{"formula": "K2ZrTaO6", "sg": "#225", "case": "neutral point defect V_{K}, 30-atom supercell", "xc": "DFT-HSE06", "density of states within about 0.4 eV of the Fermi level [states/eV per atom]": 0.450}